DFT results

## SnZrS4 (No. 10), 2D sheet, 1 ML
PET-OMat-S+D3(BJ) (machine-learned potential) results
cleaving energy: 0.36 J m⁻²

## La2ThIr3Cd3 (Amm2)
PET-OMat-S (machine-learned potential) results
enthalpy of formation: -0.57 eV/atom

## B2 RhAl, point defect Al_Rh[0], 32-atom supercell
DFT-PBE results
remark: doubtful
mean density of states in a window of roughly ±0.4 eV centred on EF: 0.338 states/eV per atom

## 4H-tin disulfide, 2D sheet, 1 ML
DFT (LDA) results
VBM depth below vacuum: 6.92 eV
experimental value: SnS2 (P-3m1): ionisation energy = 6.44 eV (single crystal, 300 K, slight surface contamination, possible band bending, XPS)

## AlInO3 (No. 155)
DFT-PBEsol results
remark: doubtful
hole effective mass (harmonic mean over directions): 1.714 m0

## alpha-calcium fluoride, point defect V_Ca[0], 24-atom simulation cell, Ca-rich chemical potentials
optB88-vdW results
formation energy E_f: 14.54 eV

## B2NP (No. 160), (11-20) face, film thickness 10.1 Å
DFT (r2SCAN) results
E_vac − E_CBM: 4.76 eV

## Al5Ni4Pt (No. 123), (110) face, film thickness 6.1 Å
DFT-PBEsol results
mean density of states in a window of roughly ±0.2 eV centred on EF: 0.465 states/eV per atom